First-principles data

HSE06-D3(BJ)//r2SCAN+rVV10 predicts that the reaction O-B(OEt)2* + H2O → O-B(OH)(OEt)* + EtOH (co-reactant's ligand exchange; following O-H* + B(OEt)3 → O-B(OEt)2* + EtOH; the grafted B is bonded to one O of the surface) on (101) face of α-cristobalite (SiO$_2$) bearing 4.9 single silanols (≡Si–OH) per square nanometre (slab area 1.63 nm² per cell) has an E$_{LUMO}$ of the reacted slab vs. vacuum (any gas-phase product removed) of -1.16 eV.
r2SCAN meta-GGA predicts that the (100) ZnTe surface in F$\bar{4}$3m (top Te atom on the Te termination, 18.3 Å thick (1×1) slab with opposite Zn and Te terminations, cut between layers 1.53 Å apart and relaxed) (remark: the clean faces are a reconstruction, which may need heat to form; may depend on the slab's thickness) has an outward displacement from the ideal bulk position of 0.01 angstrom, an in-plane displacement from the bulk position of 0.00 angstrom, a net Bader charge of -0.34 e and a minimum Te-Zn distance of 2.613 angstrom.
HSE06 hybrid DFT gives $\mathrm{Pd_{Al}}$ in wurtzite AlN in P6$_3$mc (charge +2, spin 1/2, about Cs symmetry, nucleus: N with 3 Al at 1.96 Å and 1 Pd at 2.00 Å, 2.0 Å from the atom with the most spin) an a$_{iso}$(¹⁴N) of 1.10 MHz, a dipolar hyperfine coupling T of ¹⁴N (A∥ = A$_{iso}$ + 2T) of 2.23 MHz, an e²Qq/h (¹⁴N) of 5.50 MHz, an electric field gradient asymmetry parameter of 0.06, a site spin magnetisation (Voronoi-cell integration) of 0.002 electrons and a net p-electron spin within the atom's projector augmented-wave sphere of 0.001 electrons.
rev-vdW-DF2 gives CoCl$_2$* → CoCl* + Cl* on Co/Si-terminated CoSi(100) with 3.4 preadsorbed N(CH$_3$)$_2$ per nm² (cell cross-section 1.17 nm^2) a breaking Co-Cl bond distance at the TS of 2.82 angstrom, an absolute value of the transition-state imaginary frequency, frozen slab of 83 1/cm, a Bader charge on the adsorbate in the transition state (net) of -1.15 e and a ZPE correction to the forward barrier of -0.02 eV.
DFT-LDA gives rutile-phase TiO$_2$ containing 2 Al in place of Ti and 1 vacant O site per 8 formula units (lowest-energy configuration found, (101) film coherently strained to MoO$_2$, space group P1, ideal rutile axes) (remark: not checked against measurements; the film keeps a shear from its dopants' order) an a-axis length of 4.572 angstrom, a b of 4.815 angstrom and a c lattice parameter of 2.886 angstrom.
HISS gives interstitial H near SiO$_2$ on polar Al$_{0.25}$Ga$_{0.75}$N faces (1.5 Å into the amorphous SiO2 from interface 1, the metal face, (0001), of Al0.25Ga0.75N against SiO2, bonded to 1 N at charge +1, bonded to 1 Al at charge -1, Fermi level at the VBM of Al0.25Ga0.75N, against H2 molecules) (remark: one site in one model; its depth differs with its charge; not checked against measurements) a ΔE$_f$, charge state +1 of -2.49 eV.
HSE06 hybrid DFT gives $\mathrm{Ta_{Hf}}$ in ordered Hf$_{0.5}$Zr$_{0.5}$O$_2$ in Pc (polar orthorhombic phase, Hf and Zr in alternate (001) planes, charge -2, spin 1/2, about C1 symmetry, nucleus: Zr with 7 O at 2.04 to 2.25 Å, 3.4 Å from the atom with the most spin) (remark: hardly checked against measurements for such a metal; this charge is never the stable one; the isotropic part lacks core polarization) a b(⁹¹Zr) (axial hf coupling, A∥ = a + 2b) of 0.84 MHz.
r2SCAN meta-GGA gives F on the O sublattice at the (100) twin boundary of monoclinic HfO$_2$ (substituting on the most compressed O site, charge +1, one solute atom per 1.10 nm²) (remark: not checked against measurements; no finite-size charge correction) a segregation energy relative to a substitutional site in bulk HfO$_2$ (negative = favorable segregation) of 0.49 eV.
PBEsol on rescaled r2SCAN geometries (VASP) predicts that interstitial He at the (3,1) single Shockley stacking fault on the (0001) plane of SiC in P6$_3$mc (4H stacking, Zhdanov indices ordered towards the Si face, total charge 0 e) (remark: not checked against measurements) has a segregation energy at the lowest site near the fault centre, negative if bound of -0.009 eV.
LAK + defect scattering theory predicts that the ($\mathrm{H_{i}}$ + $\mathrm{V_{Ti}}$) complex in TiSi in Pnma (remark: not checked against measurements; only the initial slope, as a whole at.% may add far less) has a direction-averaged residual resistivity per atomic percent in the dilute limit of 101 μΩ cm per at.%.
rev-vdW-DF2 gives NiCp(NO) adsorbed on Al-terminated NiAl(100) (remark: an adsorbate's ring lies on the surface, and has nearly left its metal) an intra-adsorbate Ni–N bond length of 1.83 angstrom, an intra-adsorbate Ni–O bond length of 2.13 angstrom and an intra-adsorbate N–O bond length of 1.48 angstrom.
ωB97X-D3(BJ) gives gaseous GaCl2(NiPr2)⁺ (doublet, cation of: dichloro(diisopropylamido)gallium) (remark: the ion is at best metastable) a centre-to-ligand Ga–Cl distance of 2.083 angstrom, a gallium–nitrogen distance of 1.940 angstrom, a Cl–Ga–Cl angle of 131 deg and a Cl–Ga–N angle of 114 deg.
HSE06 on r2SCAN geometries gives P-4m2 InAlP$_2$ with 6.8×10²⁰ Be atoms/cm³ occupying 6.25% of the In positions (long-range-ordered alloy, regularly spaced neutral dopants, constrained to the pristine r2SCAN cell, no SO coupling) (remark: this method missed its lab check) a conductivity effective mass of the undoped host with the same number of holes in the rigid-band model of 0.637 m₀ and an unscreened free-carrier plasma energy from rigid emptying of the undoped host's valence bands to the same hole concentration of 1.21 eV.
binary-encounter-Bethe (BEB) theory on G0W0 levels//ωB97X-D3(BJ) gives gaseous SF2 (name: sulfur difluoride) (remark: not checked against measurements) an electron-impact total ionization cross section (TICS) at 12 eV of 0.189 Å², an electron-impact total ionization cross section (TICS) at 15 eV of 0.502 Å², an electron-impact total ionization cross section (TICS) at 20 eV of 1.28 Å², an electron-impact total ionization cross section (TICS) at 30 eV of 2.95 Å², an electron-impact total ionization cross section (TICS) at 50 eV of 4.64 Å² and an electron-impact total ionization cross section (TICS) at 70 eV of 5.27 Å².
LAK ΔSCF on r2SCAN geometries gives amorphous Ga-Zn-O with Ga:Zn = 2:1 (melt-quench model no. 7, without defects) (remark: such values missed their lab check; a learned potential made the glass) a shift in the mean binding-energy separation (O 1s minus Ga 2p) with respect to crystalline β-Ga$_2$O$_3$ of -0.01 eV and a shift in the average binding-energy separation (O 1s minus Zn 2p) with respect to crystalline ZnO of 0.14 eV.
r2SCAN+rVV10 predicts that the etch step (*O)SiF3 + H2O(g) → *OH + SiF3(OH)(g) (H2O breaking the last Si-O back bond; once the site has reacted with 2 HF; the site also has a dative bond to *NH2) on a-Si$_2$N$_2$O with coverages of 1.7 nm⁻² for NH$_2$, 3.4 nm⁻² for OH and 3.4 nm⁻² for NH (Si site (starting bonds F 1.64, F 1.64, F 1.67, N 1.74, O 1.77 Å) whose 1.77 Å bond is broken, cell area 1.18 nm²) (remark: this method missed its lab check on barriers; a higher saddle may lie on the way; its edge-sharing tetrahedra may be unusually reactive; one patch of a glass that a learned potential made; one site of one small amorphous model; other bonds change too; the reference surface relaxed to a lower form; the surface is metastable, as it has a lower form) has an activation energy from the adsorbed state of 1.66 eV, a transition-state energy minus the sum of the isolated reactant energies of 1.08 eV and a backward barrier from a reaction intermediate of 1.80 eV.
harmonic transition-state theory on optB88-vdW//rev-vdW-DF2 predicts that the reaction C2H5* → CH3* + CH2* on Al-terminated Ni2Al3(10-11) (remark: the same calculation in rev-vdW-DF2 missed its lab check on barriers) has a log₁₀ of the forward rate constant k$_f$ (s⁻¹) at 200 °C of -6.5, a log₁₀ of the forward rate constant k$_f$ (s⁻¹) at 300 °C of -3.1, a log₁₀ of the forward rate constant k$_f$ (s⁻¹) at 400 °C of -0.6 and a log10 of the reverse rate constant in s⁻¹ at 300 °C, per site at unit coverages of -8.2.
r2SCAN+rVV10 gives polar orthorhombic (Pca21) HfO2 with La on 6.25% of the cation sites and compensating vacancies on 1.56% of the O sites ((001) film at -1% biaxial strain, one quasi-random Hf30La2O63 cell, uniform polarization reversal with oxygen crossing the cation planes, through Pbcm) a transition-state cell volume normalised by the number of cation sites of 32.91 Å³ and a calculated energy band gap (at the transition state) of 3.94 eV.
PBE0-D3(BJ)/SMD//B3LYP-D4 predicts that Si–N bond cleavage in Si(CH$_3$)(NH$_2$)$_2$-NHSiH$_3$ (SiCN cluster model) by OH⁻ and N(CH$_3$)$_4$⁺ in aqueous solution (explicit solvation by 3 extra waters, 1 molar etchant in preassociated form, associative channel) (remark: this method missed its lab check) has a Gibbs free energy of association of the separated reactants into the reactant complex at 25 °C of 19.1 kJ mol⁻¹, a ΔG$_{TS1}$ relative to the sum of the isolated reactants (Si–O bond making, T = 25 °C) of 71.5 kJ mol⁻¹, a ΔG of the adduct intermediate with respect to the separate reactants at 25 °C of 47.2 kJ mol⁻¹, a relative Gibbs energy of TS2 (Si-N cleavage and H transfer, 25 °C, separated reactants = 0) of 63.3 kJ mol⁻¹ and a G$_{rel}$ of the product complex (25 °C, reference: infinitely separated reactants) of -21.8 kJ mol⁻¹.
r2SCAN+rVV10 on rev-vdW-DF2 geometries gives an ordered monolayer of the thiol C12H23F3S (R-SH → RS* + ½ H2, R = 12,12,12-trifluorododecyl) on bare Al(111) substrate (4.15 × 10¹⁴ molecules/cm², 2 per cell) (remark: not checked against measurements) a bare-surface work function Φ$_0$ of 4.15 eV.
harmonic transition-state theory on rev-vdW-DF2 predicts that the reaction HI* → H* + I* on Ir(111) precovered with 7.8 CO per nm² (1.03 nm² cell) (remark: this method missed its lab check on clean surfaces' barriers; the layer rearranges into a higher form than its reference, and a lower one may exist; any barrier to entering the layer is left out; the saddle is mainly another motion than the bond's breaking) has a log₁₀ of the reaction probability per gas-surface collision at 300 °C, without blocking by the layer of -0.2.
LAK on r2SCAN geometries gives an In atom (bonded to 6 O; 3.95 Å from the defect) at an O vacancy (charge +2; the missing O was bonded to 1 In and 2 Ga; nearest metals Ga at 2.1 Å, In at 2.1 Å, Ga at 2.6 Å, Ga at 3.0 Å and In at 3.5 Å) in amorphous oxide with a metal composition of In:Ga:Zn = 1:4:1 (remark: such values missed their lab check, which had only other elements; a learned potential made the glass) a C_Q(¹¹⁵In) of -129 MHz.
DFT (PBEsol) gives Mn on Ga's site in beta-Ga2O3 in C2/m (octahedral Ga site, neutral, 4 unpaired electrons) a separation between the manganese atom and each of its 2 nearest oxygen atoms of 1.92 angstrom, a stretching force constant between manganese and each of its 2 nearest oxygen atoms of 7.4 eV/Å², an interatomic distance r(Mn–O) to the 3rd closest O atom of 1.97 angstrom, a Mn–O stretching force constant for the 3rd nearest O atom of 5.6 eV/Å², a separation between manganese and its 4th closest neighboring oxygen atom of 2.01 angstrom and a spring constant along the line from manganese to the 4th closest oxygen atom of 3.7 eV/Å².
harmonic transition-state theory on rev-vdW-DF2 gives the reaction Ni(CO)4* → Ni(CO)3* + CO* on Ni-terminated δ-Ni2Si(100) (axes b < a < c) (remark: this method missed its lab check on barriers; it probably has a faster way to split; no saddle, as the path falls straight to the products) a log₁₀ of the forward rate constant k$_f$ (s⁻¹) at 200 °C of 11.2, a log₁₀ of the forward rate constant k$_f$ (s⁻¹) at 300 °C of 11.3, a log₁₀ of the forward rate constant k$_f$ (s⁻¹) at 400 °C of 11.4, a log10 of the reverse rate constant in s⁻¹ at 300 °C, per site at unit coverages of -5.3 and a log10 of the reactive uptake coefficient per gas-surface collision at T = 300 °C of 0.0.